Task: estimate the rev-vdW-DF2 result for Ti adatom on free-standing monolayer 2H-MoS2 (remark: not checked against measurements).
Answer: E_f (q = 0) vs. hcp Ti 1.82 eV

Task: estimate the rev-vdW-DF2 result for Se-site Ru in free-standing 2H-WSe2 single layer (remark: not checked against measurements).
Answer: formation energy when neutral (from hcp Ru and solid Se) 4.70 eV